DFT results

MnBr<sub>2</sub>Cl<sub>2</sub> (C2/c) by r²SCAN+U+rVV10 -> effective mass of electrons in the [101] direction 0.20 m0
C<sub>15</sub>H<sub>11</sub>BrF<sub>3</sub>NO<sub>2</sub>S (P2<sub>1</sub>) by r²SCAN+rVV10 -> occupation n_2p per C atom 2.6, occupied C 2p band centre relative to the VBM -4.85 eV, occupation n_1s per H atom 0.7, occupied H 1s band centre relative to the VBM -5.51 eV, occupation n_2p per O atom 4.2, occupied O 2p band centre relative to the VBM -4.44 eV
Tl<sub>3</sub>Cd<sub>2</sub>F<sub>7</sub> (I4/mmm) by HSE -> calculated electronic band gap 5.00 eV
La3ScIn12 (P4/mmm) by r²SCAN -> 5d-projected local density of states at the Fermi level per eV per lanthanum atom 0.61, 4f-projected local density of states at the Fermi level per eV per lanthanum atom 0.15, 3d-projected local density of states at the Fermi level per eV per scandium atom 0.88, 5s-projected local density of states at the Fermi level per eV per indium atom 0.11, 5p-projected local density of states at the Fermi level per eV per indium atom 0.31
HgHfGeO5 (C2/c) by r²SCAN -> formation energy relative to the convex hull 48 meV per atom, crystal binding energy relative to isolated atoms 5.29 eV/atom, ρ 7.73 g cm⁻³, ΔE<sub>f</sub> with SOC -2.169 eV/atom
Y2NiPtO6 (P21/c) by r²SCAN+U -> average volume of yttrium atoms by Bader partitioning 11.9 Å3, average volume of nickel atoms by Bader partitioning 8.5 Å3, average volume of platinum atoms by Bader partitioning 12.2 Å3, average volume of oxygen atoms by Bader partitioning 11.6 Å3
Cs<sub>2</sub>SnAs<sub>2</sub>O<sub>6</sub> (P-3m1) by r²SCAN shifted to the HSE06 gap -> E<sub>onset</sub> (direct absorption, α = 1/μm) 4.32 eV, calculated absorption onset relative to the band gap 0.62 eV, E<sub>onset</sub> (direct absorption, α = 10/μm) 5.14 eV, direct optical absorption coefficient α at λ = 589 nm 0.00 per μm, ideal solar conversion efficiency of a 0.5 micron thick PV cell without phonon-assisted absorption 0.0 %
KNa<sub>2</sub>NpO<sub>4</sub> (Fmmm) by r²SCAN -> net magnetization 0.00 Bohr magnetons per atom
K<sub>4</sub>CdP<sub>2</sub> (R-3m) by HSE -> calculated electronic band gap 1.52 eV
V<sub>3</sub>Mo<sub>3</sub>Si<sub>2</sub> (Pmm2) by r²SCAN -> mean Bader charge on vanadium atoms 0.73 e, mean Bader charge on molybdenum atoms -0.09 e, mean Bader charge on silicon atoms -0.95 e
Ag<sub>4</sub>SnF<sub>10</sub> (I4/m) by r²SCAN -> slope of ln(magnetic moment) vs. ln(volume) 0.10, modulus of hydrostatic compression 89.1 GPa
C12H13NO4S (P-1) by HSE -> calculated electronic band gap 4.27 eV
YbPuSi<sub>2</sub>O<sub>7</sub> (C2) by r²SCAN+U -> occupation n_5d per Yb atom 1.0, occupied Yb 5d band centre relative to the VBM -5.10 eV, occupation n_4f per Yb atom 13.2, occupied Yb 4f band centre relative to the VBM -1.58 eV, occupation n_6d per Pu atom 1.2, occupied Pu 6d band centre relative to the VBM -5.30 eV
AlCrSnO<sub>6</sub> (P4<sub>2</sub>nm) by r²SCAN+U -> atomic volume 10.0 Å^3/atom
TiCoIrGa (F-43m) by r²SCAN -> shear modulus μ 88.5 GPa, Young's modulus (Y) 233 GPa, Poisson coefficient 0.32, ρ 11.3 g cm⁻³, modulus of hydrostatic compression 211 GPa, universal anisotropic index 0.83
Zr4AuZn3 (Pmm2) by r²SCAN -> Fermi-level DOS including spin-orbit effects 0.85 per eV per atom
K2EuP2S7 (C2) by r²SCAN+rVV10 -> local magnetic moment on Eu 6.42 μ_B
Ca<sub>2</sub>Ni<sub>6</sub>BP (R-3m) by r²SCAN -> occupation n_3d per Ni atom 8.9, barycentre of the filled part of the Ni 3d band referenced to the Fermi energy -1.96 eV, occupation n_2p per B atom 3.0, barycentre of the filled part of the B 2p band referenced to the Fermi energy -4.06 eV, occupation n_3p per P atom 4.1, barycentre of the filled part of the P 3p band referenced to the Fermi energy -4.95 eV
Sr<sub>2</sub>AgZnF<sub>8</sub> (P-1) by r²SCAN -> magnetization 0.065 T
GaCrRhO<sub>6</sub> (P4<sub>2</sub>nm) by r²SCAN -> K<sub>0</sub> 232 GPa
SnGe<sub>2</sub>F<sub>6</sub> (C2/c) by r²SCAN+rVV10 -> rate of change of the band gap with pressure -250 meV/GPa, calculated V(dE_g/dV) 3.05 eV, calculated direct band gap deformation potential ∂E<sub>g</sub>,dir/∂ln V 2.77 eV, modulus of hydrostatic compression 12.2 GPa
ordered Mg<sub>0.5</sub>Cd<sub>0.5</sub>Se (Cm) by HSE -> calculated min. direct gap 2.48 eV, calculated SOC-corrected band gap 2.38 eV
ZrTaNi<sub>2</sub> (Amm2) by r²SCAN -> V<sub>zz</sub> at the Zr nucleus 4.05 ×10²¹ V/m², asymmetry parameter of the electric field gradient at Zr 0.77, Zr quadrupolar coupling constant C<sub>Q</sub> (absolute value) 17.2 MHz, highest Zr NQR frequency 4.74 MHz, V<sub>zz</sub> at the Ta nucleus 5.73 ×10²¹ V/m², asymmetry parameter of the electric field gradient at Ta 0.92
ScPdAu<sub>6</sub> (C2/m) by r²SCAN -> DOS at E<sub>F</sub> 0.37 per eV per atom
Ba<sub>4</sub>Y<sub>2</sub>Fe<sub>2</sub>O<sub>11</sub> (Pmc2<sub>1</sub>) by r²SCAN+U -> occupation n_2p per O atom 5.1, occupied O 2p band centre relative to the VBM -2.11 eV
NbMn<sub>4</sub>In (F-43m) by r²SCAN -> Im ε<sub>inter</sub> at ħω = 3 eV 17, Im ε<sub>inter</sub> at ħω = 5 eV 9.0
Y<sub>2</sub>Sc<sub>2</sub>Sn<sub>2</sub>C (I4/mmm) by r²SCAN -> L* 76, color coordinate a* -2, CIELAB b* (+ yellow, − blue) 10, chroma in the CIE L*a*b* colour space 10
ordered La<sub>3</sub>PSe<sub>1.5</sub>S<sub>0.5</sub> (C2/m) by r²SCAN+rVV10 -> ρλ along the worst axis 26.0 ×10⁻¹⁶ Ω m²
LaAuSnTe<sub>3</sub> (P2<sub>1</sub>/m) by r²SCAN+rVV10 -> K<sub>0</sub> 40 GPa
Ta<sub>2</sub>PtTe<sub>6</sub> (C2/m) by r²SCAN+rVV10 -> L* 66, color coordinate a* 2, CIELAB b* (+ yellow, − blue) 0.00, chroma in the CIE L*a*b* colour space 2
C<sub>22</sub>H<sub>28</sub>Cd<sub>2</sub>Cl<sub>2</sub>N<sub>4</sub>O<sub>6</sub> (P-1) by r²SCAN+rVV10 -> formation energy relative to the convex hull 135 meV per atom, crystal binding energy relative to isolated atoms 4.68 eV/atom, ρ 1.82 g cm⁻³
Y<sub>2</sub>FeCoSi<sub>2</sub> (P-4m2) by r²SCAN -> Im ε<sub>inter</sub> at ħω = 0.5 eV 32, Im ε<sub>inter</sub> at ħω = 0.75 eV 37, Im ε<sub>inter</sub> at ħω = 1 eV 31, Im ε<sub>inter</sub> at ħω = 1.25 eV 22, Im ε<sub>inter</sub> at ħω = 1.5 eV 19, Im ε<sub>inter</sub> at ħω = 2 eV 11